Calculated properties

PET-OMat-S (machine-learned potential) predicts that MoCo4Al5 in P4/mmm (remark: without LO-TO splitting) has a highest-frequency Γ mode without LO–TO splitting of 396 cm⁻¹.
DFT (r2SCAN) predicts that Ga3Te2Se2 in C2/m has a crystal density of 6.095 g cm⁻³, a mean nearest-neighbour distance of 2.610 Å, a lattice constant a of 12.83 Å, a b of 3.905 Å, a length of lattice vector c of 6.839 Å and a conventional unit-cell parameter β of 98.33 °.
DFT-PBEsol predicts that In2PAs in P-3m1 has a V/N of 21.8 Å3/atom.
DFT (r2SCAN) predicts that Mg2Hg3Te5 in I-4m2 has a direction-averaged hole mass mh (harmonic mean) of 0.175 m₀ and a median optical excitation energy of 3.657 eV.